Calculated properties

alpha-GaN, gallium-on-nitrogen antisite, charge +3, spin 1/2, about Cs symmetry, nucleus: Ga with 3 N at 1.88 to 1.93 Å and 1 Ga at 2.38 Å, 2.38 Å from the atom with the most spin by r2SCAN on HSE06 geometries (remark: this charge is never the stable one) → nuclear quadrupole coupling constant (NQCC) of gallium-69 51.7 MHz, spin density integrated over the atom's Voronoi cell 0.106 electrons
GaInO4Zn (P2/m, #10), manganese dopant on a gallium site, Ga and Zn ordered in rows, charge 0, spin 2, about Cs symmetry, nucleus: Ga with 5 O at 1.90 to 2.08 Å, 3.03 Å from the atom with the most spin by HSE06 → nuclear quadrupole coupling constant (NQCC) of gallium-69 9.85 MHz, quadrupolar asymmetry parameter η_Q 0.43, spin density integrated over the atom's Voronoi cell 0.004 electrons, l = 0 projected spin population in the atom's PAW sphere 0.003 electrons, p-orbital spin population in the atom's PAW sphere 0.002 electrons
beta-Ga2O3, cobalt dopant on a gallium site, charge -1, spin 3/2, on the Ga site with 6 O at a mean 2.00 Å, about Cs symmetry, nucleus: Ga with 6 O at 1.89 to 2.12 Å, 3.02 Å from the atom with the most spin, mean of 2 alike by r2SCAN on HSE06 geometries → nuclear quadrupole coupling constant (NQCC) of gallium-69 -7.06 MHz, spin density integrated over the atom's Voronoi cell -0.001 electrons